{"formula": "Ba2 In1 Na1", "sg": "#225", "xc": "LDA", "ΔE_f [eV atom⁻¹]": -0.24}
{"formula": "ordered GeS0.5Se0.5Te", "sg": "#5", "xc": "r²SCAN", "remark": "doubtful: it includes the strain energy of another functional's geometry", "ΔE_f [eV atom⁻¹]": -0.17}
{"formula": "MgGa2", "sg": "P-62m", "measured": "MgGa2 (phase not stated): formation enthalpy -34.2 kJ/mol, or -0.11815 eV/atom (referred to solid Mg and solid Ga)", "xc": "PET-OMAD-S (machine-learned potential)", "ΔE_f [eV atom⁻¹]": -0.06}
{"formula": "Br6 Cd1 Pb1", "sg": "#148", "xc": "HSE06", "ΔE_f [eV atom⁻¹]": -0.65}
{"formula": "Ba2CaAl2As4", "sg": "C2/m", "xc": "PBEsol", "ΔE_f [eV atom⁻¹]": -0.97}
{"formula": "MoNi", "sg": "Pmma", "xc": "LDA", "ΔE_f [eV atom⁻¹]": -0.07}
{"formula": "Au1 Nb1", "sg": "#67", "xc": "mBEEF", "ΔE_f [eV atom⁻¹]": -0.19}
{"formula": "Ca1 Co2 P1 Si1", "sg": "#107", "xc": "HSE06", "ΔE_f [eV atom⁻¹]": -0.58}
{"formula": "Ni3 Y1 Zn2", "sg": "#65", "xc": "r²SCAN", "ΔE_f [eV atom⁻¹]": -0.39}
{"formula": "Mg3 Pd4 Zn2", "sg": "#164", "xc": "r2SCAN+SOC", "ΔE_f [eV atom⁻¹]": -0.59}
{"formula": "ZnInGaTe2S2", "sg": "P1", "xc": "PET-MAD-S 1.6 (machine-learned potential)", "ΔE_f [eV atom⁻¹]": -0.67}
{"formula": "Bi1 S1 Sb3 Se1 Te4", "sg": "#8", "xc": "r2SCAN+D3(BJ)", "ΔE_f [eV atom⁻¹]": -0.19}
{"formula": "Au1 Ca3 Ru2", "sg": "#123", "xc": "vdW-DF", "remark": "doubtful: it includes the strain energy of another functional's geometry", "ΔE_f [eV atom⁻¹]": -0.08}
{"formula": "Bi1 S1 Sb1 Te2", "sg": "#10", "xc": "HSE06+D3(BJ)", "ΔE_f [eV atom⁻¹]": -0.28}
{"formula": "Al7 As4 P2 Sb1", "sg": "#160", "xc": "PET-OMAD-S (machine-learned potential)", "ΔE_f [eV atom⁻¹]": -0.40}
{"formula": "ordered In0.5Al0.25Ga0.25P0.5Sb0.5", "sg": "#6", "xc": "r²SCAN", "ΔE_f [eV atom⁻¹]": -0.30}